First-principles data

## RhCo$_6$Pt intermetallic [P4/mmm], Cu atom occupying a Pt lattice site, 1 in 4
r²SCAN results
density of states within about 0.4 eV of the Fermi energy: 0.788 states/eV per atom
near-E$_F$ spin polarization: -66.70 %
total spin moment per cell: 52.18 Bohr magnetons
highest spin moment of any atom: 2.092 Bohr magnetons

## Ta$_2$Nb$_9$ intermetallic [C2/m], neutral vacant Nb site (site 4 of 5), 33-atom cell
r2SCAN+rVV10 results
density of states within about 0.4 eV of the Fermi energy: 1.286 states/eV per atom

## calcium titanium platinum silicide (Ca$_2$TiPt$_3$Si$_4$) [C222], Pd atom occupying a Pt lattice site (4-fold site), 1 in 9
r2SCAN+rVV10 results
density of states within about 0.4 eV of the Fermi energy: 0.450 states/eV per atom

## BaPd4BiP2 [P4/mmm], neutral Pd-on-P antisite, 32-atom cell
GGA-PBEsol results
density of states within about 0.4 eV of the Fermi energy: 0.613 states/eV per atom

## ytterbium indium carbide (Yb$_3$InC) [Pm$\bar{3}$m], Si atom occupying a C lattice site, 1 in 7
r²SCAN results
density of states within about 0.4 eV of the Fermi energy: 5.566 states/eV per atom

## WNi$_2$ intermetallic [P6/mmm], neutral C interstitial, 36-atom cell
HISS results
remark: doubtful
density of states within about 0.4 eV of the Fermi energy: 0.419 states/eV per atom

## Y$_8$GeP$_3$Te$_4$ [R$\bar{3}$m], neutral Te self-interstitial, 32-atom cell
GGA-PBEsol results
density of states within about 0.4 eV of the Fermi energy: 0.334 states/eV per atom

## Hf2VN3 [P-3m1], W substituting for V, 1 in 4
HSE12s results
remark: doubtful
density of states within about 0.4 eV of the Fermi energy: 0.281 states/eV per atom

## Ge$_7$C [P$\bar{4}$3m]
DFT-LDA results
density of states within about 0.4 eV of the Fermi energy: 0.114 states/eV per atom

## Ti$_5$In$_3$ intermetallic [P6$_3$/mcm], Pb atom occupying an In lattice site, 1 in 12
DFT-LDA results
density of states within about 0.4 eV of the Fermi energy: 1.181 states/eV per atom

## NbWAl$_{10}$ intermetallic [P312]
r²SCAN results
density of states within about 0.4 eV of the Fermi energy: 0.375 states/eV per atom

## La$_2$Ir$_3$PdAl$_4$ intermetallic [P$\bar{4}$m2], Au atom occupying a Pd lattice site, 1 in 4
r2SCAN+SOC results
density of states within about 0.4 eV of the Fermi energy: 0.613 states/eV per atom

## Sc$_2$ZrCo$_3$ intermetallic [P4/mmm]
r2SCAN+rVV10 results
density of states within about 0.4 eV of the Fermi energy: 0.414 states/eV per atom
near-E$_F$ spin polarization: 34.51 %
highest spin moment of any atom: 1.204 Bohr magnetons

## Co$_6$Ge$_2$Si [P$\bar{6}$2m]
WC results
density of states within about 0.4 eV of the Fermi energy: 1.273 states/eV per atom
near-E$_F$ spin polarization: -56.29 %
highest spin moment of any atom: 0.995 Bohr magnetons

## lanthanum titanium iridium phosphide (La$_2$TiIr$_4$P$_3$) [P$\bar{4}$m2], neutral Ti-on-Ir antisite defect (site 3 of 3), 30-atom cell
SG4 results
density of states within about 0.4 eV of the Fermi energy: 0.662 states/eV per atom

## tantalum tungsten selenide (TaWSe$_4$) [Pmma]
r2SCAN+rVV10 results
density of states within about 0.4 eV of the Fermi energy: 0.427 states/eV per atom

## B1 scandium monoselenide, Re atom occupying a Sc lattice site, 6.25% Re
HSE results
density of states within about 0.4 eV of the Fermi energy: 0.418 states/eV per atom

## Cu$_3$SbSe$_4$ [Pmn2$_1$]
PBEsol+D3(BJ) results
density of states within about 0.4 eV of the Fermi energy: 0.405 states/eV per atom

## Sr2MnCu3As4 [P-4m2], P substituting for As (site 2 of 3), 1 in 16
GGA-PBEsol results
remark: not the ground state
density of states within about 0.4 eV of the Fermi energy: 0.361 states/eV per atom
near-E$_F$ spin polarization: -15.28 %
total spin moment per cell: 17.43 Bohr magnetons
highest spin moment of any atom: 3.712 Bohr magnetons

## CoNi$_3$Al$_4$ intermetallic [Pmmm], Au atom occupying a Ni lattice site (site 2 of 2), 1 in 12
r²SCAN results
remark: doubtful: the cells may be in different spin or electronic states, so their differences needn't come from the stated change
density of states within about 0.4 eV of the Fermi energy: 0.425 states/eV per atom
total spin moment per cell: 3.914 Bohr magnetons

## YLaGeSe [R3m], neutral vacant Se site, 28-atom cell
r2SCAN+SOC results
density of states within about 0.4 eV of the Fermi energy: 0.294 states/eV per atom

## CoAl$_7$ intermetallic [P2/m], Ge atom occupying an Al lattice site (site 2 of 5), 7.14% Ge
r²SCAN results
density of states within about 0.4 eV of the Fermi energy: 0.408 states/eV per atom

## Co$_2$AgAl intermetallic [P$\bar{6}$m2], Pb atom occupying an Ag lattice site, 1 in 9
r²SCAN results
density of states within about 0.4 eV of the Fermi energy: 0.552 states/eV per atom
near-E$_F$ spin polarization: -37.24 %
highest spin moment of any atom: 1.552 Bohr magnetons

## Nb2W2S5Se3 [Pm]
GFN1-xTB (tight binding) results
density of states within about 0.4 eV of the Fermi energy: 0.759 states/eV per atom